Simulation summary

r²SCAN predicts that VPd2Ag in Fmmm has an E_form of -0.15 eV/atom.
optB88-vdW predicts that AuIn3Ni2 in Cmmm, No. 65 has an E_form of -0.17 eV/atom.
r²SCAN+rVV10 gives MoPt in Pmma, No. 51 (remark: doubtful: it includes the strain energy of another functional's geometry) an E_form of -0.35 eV/atom.
GGA-PBEsol predicts that AlH6LiRb2 in P-3m1, No. 164 has an E_form of -0.31 eV/atom.
GGA-PBEsol predicts that Ge4HfMo in C2/m, No. 12 has an E_form of -0.32 eV/atom.
DFT-LDA gives BeGeN2 in I-42d, No. 122 an E_form of -0.91 eV/atom.
vdW-DF3-opt1 gives Pb3Zn2STe4 in Cm (remark: doubtful: it includes the strain energy of another functional's geometry) an E_form of -0.27 eV/atom.
GGA-PBEsol gives Ru3TaTi in Cmcm, No. 63 an E_form of -0.34 eV/atom.
GGA-PBEsol predicts that I3RbV in P6_3/mmc, No. 194 (remark: not the ground state) has an E_form of -1.02 eV/atom.
DFT-LDA gives Fe3GaAl2 in P4/mmm (remark: doubtful: it includes the strain energy of another functional's geometry) an E_form of -0.26 eV/atom.
SevenNet-l3i5 (machine-learned potential) gives BrClF4K6 in C2/m, No. 12 an E_form of -2.47 eV/atom.
r²SCAN-L predicts that Rh2W in Cmcm, No. 63 (remark: doubtful: it includes the strain energy of another functional's geometry) has an E_form of -0.18 eV/atom.
r²SCAN gives ordered Ba0.25Sr0.5Ca0.25S in P2/m, No. 10 an E_form of -2.43 eV/atom.
r²SCAN predicts that NbSi4Ti in P-1, No. 2 has an E_form of -0.47 eV/atom.
RPA@r²SCAN gives ordered Si0.75Ge0.25SSe in P1, No. 1 an E_form of -0.60 eV/atom.
PET-OMAD-S (machine-learned potential) gives CuGa4InTe8 in P-42m, No. 111 an E_form of -0.26 eV/atom.
r²SCAN gives ordered AgBS0.5Se1.5 in C2, No. 5 an E_form of -0.18 eV/atom.
PET-OMat-S (machine-learned potential) gives Mn3Nb2Ru3TaTi3 in Cmm2, No. 35 an E_form of -0.42 eV/atom.
DFT-LDA gives Sn3Pb3Si2 in P3m1 an E_form of 0.23 eV/atom.
PBEsol+D4 gives Ga2NP in P-4m2, No. 115 an E_form of -0.34 eV/atom.
PET-MAD-S 1.6 (machine-learned potential) gives PbSn4S5 in C2/m an E_form of -0.48 eV/atom.
DFT-LDA predicts that cubic barium chloride in Fm-3m, No. 225 has an E_form of -2.99 eV/atom. Experiment gives BaCl2 (Pnma) a formation enthalpy of -855 kJ/mol (298 K).
BEEF-vdW gives ordered In0.8Al0.2Sb0.6P0.4 in Cm, No. 8 an E_form of -0.15 eV/atom.
HSE predicts that ordered TiGe0.5Si0.5 in Pmma, No. 51 has an E_form of -0.47 eV/atom.
rev-vdW-DF2 gives Al5As3Ga2P4 in R3m, No. 160 (remark: doubtful: it includes the strain energy of another functional's geometry) an E_form of -0.52 eV/atom.
BEEF-vdW gives Sn3NbGa2N2 in P3m1 an E_form of 0.08 eV/atom.
r²SCAN gives BaSn2Te3 in P-3m1, No. 164 an E_form of -0.82 eV/atom.
r²SCAN predicts that Au4GeBi2S in I4/mmm has an E_form of 0.13 eV/atom.
HSE gives Sr4Zn in I4/mmm, No. 139 an E_form of -0.04 eV/atom.
GGA-PBEsol gives ordered AgAl0.5Ga0.5S2 in I-4, No. 82 an E_form of -0.65 eV/atom.
revTPSS gives FeO3Sc in R-3c, No. 167 (remark: doubtful: it includes the strain energy of another functional's geometry) an E_form of -2.18 eV/atom.
HSE gives Br3ClK2Pd in Amm2, No. 38 an E_form of -1.43 eV/atom.